| Formula | Symmetry | Theory | Remark | Result |
|---|---|---|---|---|
| Mo3Co2Cu3 | R32 | r²SCAN-L | doubtful: it includes the strain energy of another functional's geometry | formation energy 0.4 eV/atom |
| MgZn3Hg2Te6 | C2 | HSE06 hybrid DFT | - | volume 32 Å³/atom |
| Mg2Ta2O7 | Fd-3m | DFT (PBEsol) | - | calculated band gap 2.9 eV |
| C6H18Cl4P2Si | P21/c | PBEsol+D3 | doubtful | electron effective mass 2.09 m_e |